Simulation summary

intermetallic YSc2Zn (P4/mmm) by SG4 => average DOS within approximately ±0.4 eV of the Fermi level 1.293 states/eV per atom
intermetallic TiAl7 (Fm-3m), neutral Ti-on-Al antisite defect (next to 10 Al and 2 Ti), periodic cell with 32 atoms by DFT (LDA) => average DOS within approximately ±0.4 eV of the Fermi level 0.592 states/eV per atom
intermetallic La2Cu3Ga4Al (P-4m2) by DFT-PBEsol => average DOS within approximately ±0.4 eV of the Fermi level 0.485 states/eV per atom
As3Se2 (R-3m) by r2SCAN+D3(BJ) => average DOS within approximately ±0.4 eV of the Fermi level 0.404 states/eV per atom
ScHfSb (P4/nmm), Mg substituting for Sc, 1 in 8 by DFT-PBEsol => average DOS within approximately ±0.4 eV of the Fermi level 0.736 states/eV per atom
calcium bismuth antimonide Ca2BiSb2 (C2/m) by DFT-HSE06 => average DOS within approximately ±0.4 eV of the Fermi level 0.331 states/eV per atom
cesium silver chloride CsAgCl3 (I4/mmm), neutral Cl-site vacancy (5-fold site), periodic cell with 40 atoms by DFT-HSE06 => average DOS within approximately ±0.4 eV of the Fermi level 0.197 states/eV per atom
intermetallic CaPtAl (Pbcm), neutral Pt-on-Ca antisite defect, periodic cell with 24 atoms by HSE12 => average DOS within approximately ±0.4 eV of the Fermi level 0.327 states/eV per atom
fct PtCo, Na dopant on a Co site, 1 out of 16 by DFT-HSE06 => average DOS within approximately ±0.4 eV of the Fermi level 0.401 states/eV per atom, near-EF spin polarization -48.77 %, maximum atom-resolved spin moment 2.393 μ_B
Sn2TaS2Se4 (P3m1) by r2SCAN+D3(BJ) => average DOS within approximately ±0.4 eV of the Fermi level 0.239 states/eV per atom
L12 SnPt3, Ca dopant on a Sn site, 1 out of 8 by OFR2 => average DOS within approximately ±0.4 eV of the Fermi level 0.429 states/eV per atom
TiCu3S4 (P-43m), neutral H interstitial, 32-atom cell by DFT-HSE06 => average DOS within approximately ±0.4 eV of the Fermi level 0.517 states/eV per atom